First-principles data

Q: What does DFT (PBEsol) give for Sr3Sn2O7 in the Ruddlesden-Popper structure (unstressed) (remark: not checked against measurements)?
A: The energy relative to 2 perovskite SrSnO3 + 1 rock-salt SrO is -143.5 meV per formula unit.